Calculated properties

* TaSi2 (P6222), Ni on Ta's site, rich limits set by the pure elements or spontaneous vacancies, ignoring other compounds: optB86b-vdW on r²SCAN geometries (remark: not checked against measurements) solution energy (Ta-rich, Ni from bulk Ni) 2.14 eV, solution energy (Si-rich, Ni from bulk Ni) 0.78 eV
* a-SiCN:H with 39 at.% H (modeled as Si36N22C28H54), one Ar atom, energetically preferred site in one glass model, centered 2.94 Å from the nearest atom of the unperturbed network, closest approach Ar–H at 2.95 Å: r²SCAN on r²SCAN+rVV10 geometries (remark: not checked against measurements; the glass is a bond-switching model) solution energy (from the free gas, negative if bound) -0.08 eV
* orthorhombic TiSi2 (#63), F at a vacancy trap on the Ti sublattice, F next to 1 Si, host Si displaced off the lattice sites, including the vacancy's formation, F taken from F2 gas, removed Ti referred to the pure element: PBEsol on rescaled r²SCAN geometries (remark: not checked against measurements) solution energy (without zero-point energy) 1.53 eV, solution energy (with zero-point energy from r2SCAN) 1.56 eV
* vitreous Ta2O5, one He atom, energetically preferred site in one glass model, centered 2.79 Å from the nearest atom of the unperturbed network, closest approach He–O at 2.80 Å: r²SCAN on r²SCAN+rVV10 geometries (remark: not checked against measurements; a learned potential made the glass) solution energy (from the free gas, negative if bound) 0.02 eV
* trigonal Ta2N (#162), substitutional ruthenium impurity at the tantalum site, rich limits from the elemental reference phases or the onset of spontaneous vacancy formation, neglecting secondary compound phases: optB86b-vdW on r²SCAN geometries (remark: not checked against measurements) solution energy (Ta-rich, Ru from bulk Ru) 2.15 eV, solution energy (N-rich, Ru from bulk Ru) 0.61 eV
* hexagonal Ta2AlC (#194), substitutional cobalt impurity at the carbon site: r2SCAN (remark: not checked against measurements) solution energy (against bulk Co and diamond) 5.07 eV
* tetragonal Ti2N (#136), substitutional aluminum impurity at the nitrogen site, rich limits from the elemental reference phases or the onset of spontaneous vacancy formation, neglecting secondary compound phases: r2SCAN (remark: not checked against measurements) solution energy (Ti-rich, Al from bulk Al) 3.34 eV, solution energy (N-rich, Al from bulk Al) 7.75 eV
* vitreous Al3O3N, one H2 molecule, energetically preferred site in one glass model, centered 2.11 Å from the nearest atom of the unperturbed network, closest approach H–Al at 2.10 Å: rev-vdW-DF2 on r²SCAN+rVV10 geometries (remark: not checked against measurements; a learned potential made the glass; for the intact gas, which may also react with the glass) solution energy (from the free gas, negative if bound) 0.41 eV
* an extra Rh atom in amorphous Si3N4, charge +1, Fermi level at mid-gap, mean over cells' lowest sites: r²SCAN+rVV10 on r²SCAN geometries (remark: not checked against measurements; a learned potential made the glass; the guest binds to a flaw of the glass in some cells) solution energy (against bulk Rh) 1.91 eV, solution energy (against a free Rh atom) -3.88 eV
* interstitial Sr in a-SiN:H with 20 at.% H, charge state q = +2, electron chemical potential at midgap, average over the cells' most stable sites: r2SCAN (remark: not checked against measurements; the glass is a bond-switching model; the guest binds to a flaw of the glass in some cells) solution energy (against bulk Sr) -1.61 eV, solution energy (against a free Sr atom) -3.44 eV
* orthorhombic TiSi (#62), hydrogen interstitial, lowest-energy site, H coordinated by 4 Ti and 4 Si, relative to gas-phase H2: r²SCAN+rVV10 on rescaled r²SCAN geometries (remark: not checked against measurements) solution energy (without zero-point energy) 0.18 eV, solution energy (with zero-point energy from r2SCAN) 0.21 eV
* single interstitial Mg atom in a-Si3N4, charge state q = +2, electron chemical potential at midgap, average over the cells' most stable sites: DD-PBE0 on r²SCAN geometries (remark: not checked against measurements; a learned potential made the glass; the guest binds to a flaw of the glass in some cells) solution energy (against a free Mg atom) -2.12 eV
* hexagonal MoP (#187), substitutional copper impurity at the phosphorus site, rich limits from the elemental reference phases or the onset of spontaneous vacancy formation, neglecting secondary compound phases: RPBE on r²SCAN geometries (remark: not checked against measurements) solution energy (Mo-rich, Cu from bulk Cu) 1.17 eV, solution energy (P-rich, Cu from bulk Cu) 2.43 eV
* hexagonal Ti2AlC (#194), O at a vacancy trap on the C sublattice, O neighboring 6 Ti, incl. C vacancy formation, μ_O from H2O with H2 as product, μ_C from pure C: r²SCAN+rVV10 on rescaled r²SCAN geometries (remark: not checked against measurements) solution energy (without zero-point energy) -1.29 eV, solution energy (with zero-point energy from r2SCAN) -1.51 eV
* vitreous HfSiO4, one Ne atom, energetically preferred site in one glass model, centered 3.21 Å from the nearest atom of the unperturbed network, closest approach Ne–O at 3.21 Å: rev-vdW-DF2 on r²SCAN+rVV10 geometries (remark: not checked against measurements; a learned potential made the glass) solution energy (from the free gas, negative if bound) -0.12 eV
* extra Ir atom in FSG dielectric (SiOF) (7% F), charge state q = +1, electron chemical potential at midgap, average over the cells' most stable sites: DD-PBE0 on r²SCAN geometries (remark: not checked against measurements; the glass is a bond-switching model) solution energy (against a free Ir atom) -1.25 eV
* an extra Zn atom in amorphous MgAl2O4, charge 0, mean over cells' lowest sites: r2SCAN (remark: not checked against measurements; a learned potential made the glass) solution energy (against bulk Zn) 2.03 eV, solution energy (against a free Zn atom) 0.56 eV
* cubic Ir (#225), H at a vacancy trap site, vacancy creation plus H insertion from a H2 gas reservoir, H–Ir coordination number 3: PBEsol on rescaled r²SCAN geometries (remark: not checked against measurements) solution energy (without zero-point energy) 1.72 eV, solution energy (with zero-point energy from r2SCAN) 1.77 eV
* single interstitial Mo atom in a-Ru50Zr50, initial guess: largest voids, structure relaxed, mean across sites: PBEsol on r²SCAN geometries (remark: not checked against measurements; a learned potential made the glass) solution energy (against bulk Mo) 0.89 eV
* excess Mo atom dissolved in methylated organosilicate (SiCOH), one –CH3 per Si, charge state q = +1, electron chemical potential at midgap, average over the cells' most stable sites: HSE06 on r²SCAN geometries (remark: not checked against measurements; the glass is a bond-switching model) solution energy (against a free Mo atom) -0.90 eV
* TaN (P-6m2), W on Ta's site: optB86b-vdW on r²SCAN geometries (remark: not checked against measurements) solution energy (against bulk W and bulk Ta) 1.60 eV
* an extra Ga atom in organosilicate glass (SiCOH) with one methyl group to three Si, charge +2, Fermi level at mid-gap, mean over cells' lowest sites: r2SCAN (remark: not checked against measurements; the glass is a bond-switching model) solution energy (against bulk Ga) 4.66 eV, solution energy (against a free Ga atom) 1.82 eV
* orthorhombic NiSi (#62), titanium interstitial: RPBE on r²SCAN geometries (remark: not checked against measurements; it pushes an atom of Ni off its site) solution energy (against bulk Ti) 1.61 eV
* Cd_i in CDO (SiCOH), CH3/Si = 2/3, charge state q = +1, electron chemical potential at midgap, average over the cells' most stable sites: DD-PBE0 on r²SCAN geometries (remark: not checked against measurements; the glass is a bond-switching model) solution energy (against a free Cd atom) 0.62 eV
* cubic TiN (#225), substitutional nickel impurity at the titanium site: optB86b-vdW on r²SCAN geometries (remark: not checked against measurements; may not be converged with the cell's size) solution energy (against bulk Ni and bulk Ti) 4.78 eV
* extra Cs atom in FSG dielectric (SiOF) (7% F), charge state q = +1, electron chemical potential at midgap, average over the cells' most stable sites: r2SCAN (remark: not checked against measurements; the glass is a bond-switching model) solution energy (against bulk Cs) -2.86 eV, solution energy (against a free Cs atom) -3.53 eV
* single interstitial Co atom in a-InGaZnO4, charge state q = +3, electron chemical potential at midgap, average over the cells' most stable sites: DD-PBE0 on r²SCAN geometries (remark: not checked against measurements; a learned potential made the glass) solution energy (against a free Co atom) -6.09 eV
* cubic RuAl (#221), substitutional gold impurity at the aluminum site, rich limits from the elemental reference phases or the onset of spontaneous vacancy formation, neglecting secondary compound phases: RPBE on r²SCAN geometries (remark: not checked against measurements) solution energy (Ru-rich, Au from bulk Au) 1.39 eV, solution energy (Al-rich, Au from bulk Au) 2.66 eV
* amorphous HfO2, one Ne atom, at one cell's lowest site, centred 2.29 Å from the nearest atom of the undisturbed glass, closest contact Ne to O 2.43 Å: PBE0-D3(BJ) on r²SCAN+rVV10 geometries (remark: not checked against measurements; a learned potential made the glass) solution energy (from the free gas, negative if bound) 0.48 eV
* single interstitial Ni atom in a-SiO2, charge state q = -1, electron chemical potential at midgap, average over the cells' most stable sites: PBEsol on r²SCAN geometries (remark: not checked against measurements; a learned potential made the glass) solution energy (against bulk Ni) 4.91 eV, solution energy (against a free Ni atom) -0.55 eV
* CuAl2 (I4/mcm), Br trapped at a vacancy of Al, Br next to 6 Al and 4 Cu, including the vacancy's formation, Br taken from HBr with release of H2, removed Al referred to the pure element: RPBE on rescaled r²SCAN geometries (remark: not checked against measurements) solution energy (without zero-point energy) 2.40 eV, solution energy (with zero-point energy from r2SCAN) 2.39 eV
* CoSi2 (Fm-3m), Ti on Si's site: optB86b-vdW on r²SCAN geometries (remark: not checked against measurements) solution energy (against bulk Ti and bulk Si) -0.25 eV